| Crystal | Space group | Theory | Result |
|---|---|---|---|
| AgP$_{10}$ | P$\bar{1}$ | r²SCAN+rVV10 | average Bader charge of Ag 0.21 e; average Bader charge of P -0.02 e |
| CsOsHBr$_6$ | P$\bar{1}$ | r²SCAN+rVV10 shifted to the HSE06 gap | refractive index at 589 nm for light polarized at 36° to b 2.11; refractive index for 589 nm light polarised at an angle of 26° to the a-axis 2.35; refractive index at 10° from [001] at a wavelength of 589 nm 2.76 |
| C14H6AgN7O3 | Cm, #8 | r²SCAN+rVV10 | shortest C–H bond length 1.08 angstrom; shortest C–N bond length 1.15 angstrom; shortest O–N bond length 1.25 angstrom; C–C nearest-neighbor distance 1.39 angstrom; shortest Ag–N bond length 2.25 angstrom |
| Ba$_2$NiRh | R3m | r²SCAN+rVV10 | real relative permittivity (n² − k²) at 633 nm 2.7; ε″(633 nm) 12 |
| Y$_2$Cu$_3$ZnGa$_4$ | P$\bar{4}$m2 | r2SCAN | ΔH$_f$ -0.51 eV atom⁻¹ |
| potassium chlorate(V) phase II | R3m | r2SCAN | hole effective mass m$_h$* in the (001) plane 4.5 mₑ; m$_h$* along c 1.7 mₑ |
| Na$_3$Mg$_2$NpS$_6$ | C2/m | r2SCAN | mean Na Bader volume 9.1 Å^3; mean Mg Bader volume 5.8 Å^3; mean Np Bader volume 17.7 Å^3; mean S Bader volume 31.8 Å^3 |
| Sc$_2$Ru$_{12}$Si$_7$ | P$\bar{6}$ | r2SCAN | shortest Ru–Si bond length 2.29 angstrom; shortest Sc–Si bond length 2.96 angstrom |
| ammonium hexafluorotitanate(IV) | P$\bar{3}$m1 | HSE06 | calculated minimum direct band gap 7.19 eV; calculated band gap with SOC 7.18 eV |
| C$_9$H$_8$ClNO$_3$ | P$\bar{1}$ | r²SCAN+rVV10 | main component V$_{zz}$ of the EFG tensor at N -9.86 ×10²¹ V/m²; EFG asymmetry parameter η at the N site 0.95; abs(C$_Q$) for N 4.87 MHz; maximum nitrogen nuclear quadrupole resonance (NQR) frequency 4.82 MHz; main component V$_{zz}$ of the EFG tensor at Cl 34.4 ×10²¹ V/m²; EFG asymmetry parameter η at the Cl site 0.21 |
| SrFe$_2$OS$_2$ | Pmmn | r²SCAN+SOC | Fe orbital moment for magnetization along the b axis 0.051 μ_B; orbital moment of Fe with magnetisation in the [−0.92 0 1] direction 0.040 μ_B |
| NbPd3Pt4 | I4/mmm | r2SCAN | L* (CIELAB colour) 85; color coordinate a* 0.00; b* value 5; metric chroma C*$_{ab}$ 5 |
| C$_{17}$H$_{14}$CoN$_2$O$_4$ | P$\bar{1}$ | r²SCAN+rVV10 | number of 2p electrons per carbon atom in filled states 2.6; band center ε_2p − E$_{VBM}$ of occupied C states -5.84 eV; number of 2p electrons per oxygen atom in filled states 4.7; band center ε_2p − E$_{VBM}$ of occupied O states -4.23 eV |
| KAg$_2$CuCl$_6$ | P1 | r²SCAN+U+rVV10 | calculated energy band gap 0.00 eV |
| Mg2AgAuGa | P21/m | r2SCAN | shortest Ag–Ga bond length 2.61 angstrom; shortest Au–Ga bond length 2.67 angstrom; shortest Mg–Ag bond length 2.77 angstrom; shortest Mg–Ga bond length 2.85 angstrom |
| MgPd$_6$Sb$_2$ | C2/m | r2SCAN | Drude plasma frequency 5.00 eV; v$_F$,rms 6.40 ×10⁵ m/s; product of resistivity and mean free path 13.1 ×10⁻¹⁶ Ω m²; smallest principal plasma frequency 4.28 eV; maximum plasma frequency 5.86 eV; resistivity × MFP along the best axis 9.75 ×10⁻¹⁶ Ω m² |